[HSE] La2GaN3 (C2/c, no. 15): ε∞ = 7.04, optical refractive index = 2.65, double refraction = 0.136, normal-incidence reflectance below the band gap = 0.205, electronic polarisability = 14.9 Å³ per formula unit
[HSE06 + spin-orbit coupling] Ba3Sr2Si2N6 (C2/c, no. 15), free carriers (electrons): Seebeck coefficient at 900 K and a carrier concentration of 1e+18 cm⁻³ = -550 μV K⁻¹, Seebeck coefficient at 900 K and a carrier concentration of 1e+19 cm⁻³ = -353 μV K⁻¹, Seebeck coefficient at 900 K and a carrier concentration of 1e+20 cm⁻³ = -168 μV K⁻¹, Seebeck coefficient at 900 K and a carrier concentration of 1e+21 cm⁻³ = -62 μV K⁻¹
[r²SCAN+rVV10] Bi3O2Se3 (I4/mmm, no. 139) (remark: has imaginary modes; without LO-TO splitting): highest-frequency Γ mode without LO–TO splitting = 481 cm⁻¹
[r²SCAN+rVV10] Cu3TaTe3S (R3m): rms atomic displacement of copper per Cartesian direction at 0 K = 0.049 angstrom, rms atomic displacement of tantalum per Cartesian direction at 0 K = 0.031 angstrom, rms atomic displacement of tellurium per Cartesian direction at 0 K = 0.038 angstrom, rms atomic displacement of sulfur per Cartesian direction at 0 K = 0.050 angstrom
[r²SCAN + spin-orbit coupling] LaY3S6 (P2_1/m, no. 11), valence-band holes: Seebeck coefficient at 300 K and a carrier concentration of 1e+18 cm⁻³ = 468 μV K⁻¹, Seebeck coefficient at 300 K and a carrier concentration of 1e+19 cm⁻³ = 274 μV K⁻¹, Seebeck coefficient at 300 K and a carrier concentration of 1e+20 cm⁻³ = 105 μV K⁻¹, Seebeck coefficient at 300 K and a carrier concentration of 1e+21 cm⁻³ = 3 μV K⁻¹
[r²SCAN] TbRhO3 (Pnma, no. 62): max. polar LO freq. = 648 cm⁻¹
[r²SCAN] Ba2Ca(BO3)2 (R-3m, no. 166): mean onsite force constant of the barium atoms = 98 N/m, mean onsite force constant of the calcium atoms = 173 N/m, mean onsite force constant of the boron atoms = 597 N/m, mean onsite force constant of the oxygen atoms = 281 N/m
[r²SCAN+rVV10] AgRuF7 (P2_1/c, no. 14) (remark: without LO-TO splitting): highest-frequency Γ mode without LO–TO splitting = 721 cm⁻¹
[r²SCAN + spin-orbit coupling] As2Se2S (C2/m, no. 12), valence-band holes (remark: The undoped crystal's own electrons and holes change the coefficient by 10 μV/K or more up to 10¹⁹ per cm³ at 900 K, and the second set's often at heavier doping and lower temperature too. Those values hang on the gap, and on giving electrons and holes the same relaxation time. r2SCAN usually makes a gap too narrow. HSE06 gives these bands a gap of 1.18 eV): Seebeck coefficient at 900 K and a carrier concentration of 1e+18 cm⁻³ = 168 μV K⁻¹, Seebeck coefficient at 900 K and a carrier concentration of 1e+19 cm⁻³ = 504 μV K⁻¹, Seebeck coefficient at 900 K and a carrier concentration of 1e+20 cm⁻³ = 321 μV K⁻¹, Seebeck coefficient at 900 K and a carrier concentration of 1e+21 cm⁻³ = 142 μV K⁻¹
[r²SCAN+U and HSE06] MnSiO3 (Pbcn, no. 60): position of the strongest infrared absorption band = 923 cm⁻¹, integrated molar absorption coefficient of the strongest IR band = 543 km/mol, infrared intensity sum = 3605 km/mol, max. polar LO freq. = 1110 cm⁻¹
[r²SCAN] CaGe2O5 (Pbam): rms atomic displacement of calcium per Cartesian direction at 0 K = 0.044 angstrom, rms atomic displacement of germanium per Cartesian direction at 0 K = 0.033 angstrom, rms atomic displacement of oxygen per Cartesian direction at 0 K = 0.052 angstrom
[HSE] Sb8Se9S3 (P-1), Sb 3d5/2 core level: EB referred to the valence-band maximum (VBM) = 525.78 eV